Relaxed structures from a DFT study of RuO4 adsorbed on Al/Ru-terminated RuAl(110)

They can include metastable forms and reference structures, such as a clean host or a free molecule. Learned potentials proposed many of the starting structures, and made any amorphous part.

A slab (Al32O4Ru33), relaxed in rev-vdW-DF2 with the first 32 atoms held:
69
Lattice="10.3674 0 0 -3.4558 9.7744 0 0 0 22.5" pbc="T T F"
Ru 0.864 1.222 6
Al 3.456 1.222 6
Ru 6.048 1.222 6
Al 8.639 1.222 6
Al 0 3.665 6
Ru 2.592 3.665 6
Al 5.184 3.665 6
Ru 7.776 3.665 6
Ru -0.864 6.109 6
Al 1.728 6.109 6
Ru 4.32 6.109 6
Al 6.912 6.109 6
Al -1.728 8.553 6
Ru 0.864 8.553 6
Al 3.456 8.553 6
Ru 6.048 8.553 6
Al 0 0 8.116
Ru 2.592 0 8.116
Al 5.184 0 8.116
Ru 7.776 0 8.116
Ru -0.864 2.444 8.116
Al 1.728 2.444 8.116
Ru 4.32 2.444 8.116
Al 6.912 2.444 8.116
Al -1.728 4.887 8.116
Ru 0.864 4.887 8.116
Al 3.456 4.887 8.116
Ru 6.048 4.887 8.116
Ru -2.592 7.331 8.116
Al 0 7.331 8.116
Ru 2.592 7.331 8.116
Al 5.184 7.331 8.116
Al 3.498 1.283 10.111
Al 0 3.666 10.147
Al 6.868 6.049 10.111
Al -1.728 8.553 10.115
Al 3.455 8.553 10.147
Al 8.687 1.188 10.165
Al 5.183 3.666 10.215
Al 1.679 6.143 10.166
Ru 0.9 1.225 10.312
Ru 6.08 1.21 10.257
Ru 7.797 3.639 10.257
Ru 2.569 3.693 10.257
Ru -0.901 6.107 10.311
Ru 4.286 6.121 10.257
Ru 6.057 8.517 10.312
Ru 0.854 8.588 10.311
Ru 2.595 0.01 12.13
Ru 7.767 7.324 12.13
Ru 7.575 0.089 12.226
Ru 9.353 2.603 12.226
Ru 1.01 4.731 12.226
Ru 2.788 7.245 12.226
Ru 4.26 2.364 12.257
Ru 6.103 4.97 12.257
Al 6.786 2.533 12.467
Al 3.577 4.801 12.468
Al 10.144 0.158 12.565
Al 1.635 2.317 12.595
Al -1.64 5.017 12.594
Al 0.219 7.176 12.563
Al 5.272 7.461 12.596
Al 1.635 9.648 12.594
O 1.162 0.82 13.68
O -1.168 6.515 13.68
O 6.527 8.405 13.68
O 0.381 8.704 13.68
Ru -1.73 8.554 14.048

A slab (Al32O4Ru33), relaxed in rev-vdW-DF2 with the first 32 atoms held:
69
Lattice="10.3674 0 0 -3.4558 9.7744 0 0 0 22.5" pbc="T T F"
Ru 0.864 1.222 6
Al 3.456 1.222 6
Ru 6.048 1.222 6
Al 8.639 1.222 6
Al 0 3.665 6
Ru 2.592 3.665 6
Al 5.184 3.665 6
Ru 7.776 3.665 6
Ru -0.864 6.109 6
Al 1.728 6.109 6
Ru 4.32 6.109 6
Al 6.912 6.109 6
Al -1.728 8.553 6
Ru 0.864 8.553 6
Al 3.456 8.553 6
Ru 6.048 8.553 6
Al 0 0 8.116
Ru 2.592 0 8.116
Al 5.184 0 8.116
Ru 7.776 0 8.116
Ru -0.864 2.444 8.116
Al 1.728 2.444 8.116
Ru 4.32 2.444 8.116
Al 6.912 2.444 8.116
Al -1.728 4.887 8.116
Ru 0.864 4.887 8.116
Al 3.456 4.887 8.116
Ru 6.048 4.887 8.116
Ru -2.592 7.331 8.116
Al 0 7.331 8.116
Ru 2.592 7.331 8.116
Al 5.184 7.331 8.116
Ru 0.849 1.22 10.211
Al 3.416 1.224 10.205
Ru 6.033 1.211 10.241
Al 8.62 1.236 10.212
Al 0.032 3.66 10.194
Al 5.196 3.657 10.203
Ru 7.781 3.683 10.241
Ru -0.905 6.039 10.207
Al 1.732 6.106 10.181
Al 6.896 6.146 10.205
Al 3.471 8.524 10.194
Al -1.753 8.57 10.194
Ru 0.916 8.615 10.207
Ru 6.045 8.568 10.211
Ru 2.61 3.686 10.27
Ru 4.306 6.085 10.27
Al -0.085 7.391 11.957
Ru -0.875 2.514 12.245
Ru 4.25 9.761 12.246
Al 10.254 0.081 12.322
Al 1.735 2.428 12.309
Ru 4.347 2.351 12.281
Ru 6.144 4.892 12.281
Al 5.202 7.329 12.309
Ru 2.503 0.015 12.379
Al 6.916 2.44 12.398
Ru 0.907 4.889 12.367
Ru 2.605 7.289 12.366
Ru 7.732 7.411 12.379
Al 3.622 4.769 12.483
Al -1.701 4.988 12.619
Al 1.643 9.716 12.618
O -0.894 7.964 13.561
O 2.516 5.551 13.718
O -0.435 5.165 13.951
Ru 0.751 6.8 14.021
O 1.898 8.464 13.95

A slab (Al32O4Ru33, net moment 0.6 μB), relaxed in rev-vdW-DF2 with the first 32 atoms held:
69
Lattice="10.3674 0 0 -3.4558 9.7744 0 0 0 22.5" pbc="T T F"
Ru 0.864 1.222 6
Al 3.456 1.222 6
Ru 6.048 1.222 6
Al 8.639 1.222 6
Al 0 3.665 6
Ru 2.592 3.665 6
Al 5.184 3.665 6
Ru 7.776 3.665 6
Ru -0.864 6.109 6
Al 1.728 6.109 6
Ru 4.32 6.109 6
Al 6.912 6.109 6
Al -1.728 8.553 6
Ru 0.864 8.553 6
Al 3.456 8.553 6
Ru 6.048 8.553 6
Al 0 0 8.116
Ru 2.592 0 8.116
Al 5.184 0 8.116
Ru 7.776 0 8.116
Ru -0.864 2.444 8.116
Al 1.728 2.444 8.116
Ru 4.32 2.444 8.116
Al 6.912 2.444 8.116
Al -1.728 4.887 8.116
Ru 0.864 4.887 8.116
Al 3.456 4.887 8.116
Ru 6.048 4.887 8.116
Ru -2.592 7.331 8.116
Al 0 7.331 8.116
Ru 2.592 7.331 8.116
Al 5.184 7.331 8.116
Al 6.797 6.009 10.096
Al -1.672 8.694 10.096
Ru 0.836 1.236 10.247
Al 3.453 1.235 10.2
Ru 6.034 1.232 10.205
Al 8.612 1.228 10.166
Al 0.007 3.679 10.213
Ru 2.594 3.664 10.213
Al 5.17 3.664 10.2
Al 1.717 6.098 10.213
Ru 4.297 6.131 10.247
Al 3.441 8.577 10.166
Ru 7.79 3.684 10.291
Ru 0.851 8.533 10.291
Ru 6.054 8.548 10.279
Ru -0.902 6.135 10.404
Ru -2.547 7.299 11.867
Al 5.18 0.036 12.344
Ru 7.721 0.039 12.253
Ru 9.506 2.313 12.271
Al 1.725 2.405 12.349
Al 6.874 2.436 12.344
Ru 4.302 2.455 12.302
Ru 0.964 4.817 12.292
Ru 6.055 4.941 12.345
Ru 2.716 7.37 12.27
Ru -0.912 9.751 12.346
Al 3.493 4.902 12.35
Al 5.243 7.399 12.541
Al 6.867 9.695 12.541
Al -1.6 4.676 12.738
Al 0.241 7.281 12.738
O 6.535 8.207 13.634
O -0.391 5.775 13.777
O 7.37 5.183 13.894
O -0.702 8.429 13.894
Ru -2.036 6.938 14.088
